Simulation summary

| Crystal | Symmetry | Theory | Remark | Mixing enthalpy with respect to P-4m2 CuAgCl2 and P-4m2 NaAgCl2 [meV atom⁻¹] |
|---|---|---|---|---|
| Ag3CuNa2Cl6 | C2 | B3PW91 | doubtful: it includes the strain energy of another functional's geometry | -0.993 |